First-principles data

binary-encounter-Bethe (BEB) theory on G0W0 levels//ωB97X-D3(BJ) gives gaseous Mo(CO)4(SMe2) (name: tetracarbonyl(dimethyl sulfide)molybdenum) (remark: not checked against measurements) a total electron impact ionisation cross-section at 8 eV of 0.259 Å², a total electron impact ionisation cross-section at 10 eV of 1.47 Å², a total electron impact ionisation cross-section at 12 eV of 2.82 Å², a total electron impact ionisation cross-section at 15 eV of 5.04 Å², a total electron impact ionisation cross-section at 20 eV of 11.0 Å² and a total electron impact ionisation cross-section at 30 eV of 19.8 Å².
binary-encounter-Bethe (BEB) theory on G0W0 levels//ωB97X-D3(BJ) predicts that gaseous HfCp(OMe) (name: (cyclopentadienyl)(methoxo)hafnium) (remark: not checked against measurements; spin-contaminated) has a total electron impact ionisation cross-section at 8 eV of 1.18 Å², a total electron impact ionisation cross-section at 10 eV of 2.48 Å², a total electron impact ionisation cross-section at 12 eV of 4.14 Å², a total electron impact ionisation cross-section at 15 eV of 6.76 Å², a total electron impact ionisation cross-section at 20 eV of 11.5 Å² and a total electron impact ionisation cross-section at 30 eV of 17.8 Å².
binary-encounter-Bethe (BEB) theory on G0W0 levels//ωB97X-D3(BJ) predicts that gaseous InH2(NH3) (name: amminedihydridoindium) (remark: not checked against measurements) has a total electron impact ionisation cross-section at 8 eV of 0.384 Å², a total electron impact ionisation cross-section at 10 eV of 0.942 Å², a total electron impact ionisation cross-section at 12 eV of 1.77 Å², a total electron impact ionisation cross-section at 15 eV of 3.02 Å², a total electron impact ionisation cross-section at 20 eV of 4.77 Å² and a total electron impact ionisation cross-section at 30 eV of 7.16 Å².
binary-encounter-Bethe (BEB) theory on G0W0 levels//ωB97X-D3(BJ) gives gaseous Te(NEtMe)2 (name: bis(ethylmethylamido)tellurium) (remark: not checked against measurements) a total electron impact ionisation cross-section at 8 eV of 0.0801 Å², a total electron impact ionisation cross-section at 10 eV of 1.32 Å², a total electron impact ionisation cross-section at 12 eV of 2.74 Å², a total electron impact ionisation cross-section at 15 eV of 5.82 Å², a total electron impact ionisation cross-section at 20 eV of 12.2 Å² and a total electron impact ionisation cross-section at 30 eV of 21.1 Å².
binary-encounter-Bethe (BEB) theory on G0W0 levels//ωB97X-D3(BJ) predicts that gaseous Rh(C5Me5) (name: (pentamethylcyclopentadienyl)rhodium) (remark: not checked against measurements) has a total electron impact ionisation cross-section at 8 eV of 1.03 Å², a total electron impact ionisation cross-section at 10 eV of 2.98 Å², a total electron impact ionisation cross-section at 12 eV of 5.05 Å², a total electron impact ionisation cross-section at 15 eV of 9.17 Å², a total electron impact ionisation cross-section at 20 eV of 17.1 Å² and a total electron impact ionisation cross-section at 30 eV of 27.8 Å².
binary-encounter-Bethe (BEB) theory on G0W0 levels//ωB97X-D3(BJ) predicts that gaseous Te(tBu)2 (name: bis(tert-butyl)tellurium) (remark: not checked against measurements) has a total electron impact ionisation cross-section at 8 eV of 0.280 Å², a total electron impact ionisation cross-section at 10 eV of 1.32 Å², a total electron impact ionisation cross-section at 12 eV of 2.75 Å², a total electron impact ionisation cross-section at 15 eV of 6.04 Å², a total electron impact ionisation cross-section at 20 eV of 12.9 Å² and a total electron impact ionisation cross-section at 30 eV of 22.3 Å².
binary-encounter-Bethe (BEB) theory on G0W0 levels//ωB97X-D3(BJ) predicts that gaseous Ir(C5Me5)(cod) (name: (1,5-cyclooctadiene)(pentamethylcyclopentadienyl)iridium) (remark: not checked against measurements) has a total electron impact ionisation cross-section at 8 eV of 0.596 Å², a total electron impact ionisation cross-section at 10 eV of 2.80 Å², a total electron impact ionisation cross-section at 12 eV of 5.80 Å², a total electron impact ionisation cross-section at 15 eV of 12.5 Å², a total electron impact ionisation cross-section at 20 eV of 25.4 Å² and a total electron impact ionisation cross-section at 30 eV of 43.2 Å².
binary-encounter-Bethe (BEB) theory on G0W0 levels//ωB97X-D3(BJ) gives gaseous ReCl (name: rhenium monochloride) (remark: not checked against measurements; a ground state's spin is unsure) a total electron impact ionisation cross-section at 8 eV of 0.154 Å², a total electron impact ionisation cross-section at 10 eV of 0.659 Å², a total electron impact ionisation cross-section at 12 eV of 1.61 Å², a total electron impact ionisation cross-section at 15 eV of 3.40 Å², a total electron impact ionisation cross-section at 20 eV of 5.91 Å² and a total electron impact ionisation cross-section at 30 eV of 8.69 Å².
binary-encounter-Bethe (BEB) theory on G0W0 levels//ωB97X-D3(BJ) predicts that gaseous Ru(acac) (name: (acetylacetonato)ruthenium) (remark: not checked against measurements; a ground state's spin is unsure) has a total electron impact ionisation cross-section at 8 eV of 0.680 Å², a total electron impact ionisation cross-section at 10 eV of 2.18 Å², a total electron impact ionisation cross-section at 12 eV of 3.81 Å², a total electron impact ionisation cross-section at 15 eV of 6.52 Å², a total electron impact ionisation cross-section at 20 eV of 11.6 Å² and a total electron impact ionisation cross-section at 30 eV of 18.5 Å².
binary-encounter-Bethe (BEB) theory on G0W0 levels//ωB97X-D3(BJ) gives gaseous Rh(hfac)(cod) (name: (1,5-cyclooctadiene)(hexafluoroacetylacetonato)rhodium) (remark: not checked against measurements) a total electron impact ionisation cross-section at 8 eV of 0.0168 Å², a total electron impact ionisation cross-section at 10 eV of 0.728 Å², a total electron impact ionisation cross-section at 12 eV of 2.40 Å², a total electron impact ionisation cross-section at 15 eV of 6.07 Å², a total electron impact ionisation cross-section at 20 eV of 14.4 Å² and a total electron impact ionisation cross-section at 30 eV of 28.4 Å².
binary-encounter-Bethe (BEB) theory on G0W0 levels//ωB97X-D3(BJ) gives gaseous W(CO)4(NMe3) (name: tetracarbonyl(trimethylamine)tungsten) (remark: not checked against measurements) a total electron impact ionisation cross-section at 8 eV of 0.465 Å², a total electron impact ionisation cross-section at 10 eV of 1.84 Å², a total electron impact ionisation cross-section at 12 eV of 3.09 Å², a total electron impact ionisation cross-section at 15 eV of 5.19 Å², a total electron impact ionisation cross-section at 20 eV of 11.2 Å² and a total electron impact ionisation cross-section at 30 eV of 20.4 Å².
binary-encounter-Bethe (BEB) theory on G0W0 levels//ωB97X-D3(BJ) gives gaseous Al(SiMe3)Cl (name: chloro(trimethylsilyl)aluminium) (remark: not checked against measurements) a total electron impact ionisation cross-section at 8 eV of 0.152 Å², a total electron impact ionisation cross-section at 10 eV of 0.639 Å², a total electron impact ionisation cross-section at 12 eV of 1.62 Å², a total electron impact ionisation cross-section at 15 eV of 4.23 Å², a total electron impact ionisation cross-section at 20 eV of 9.41 Å² and a total electron impact ionisation cross-section at 30 eV of 15.9 Å².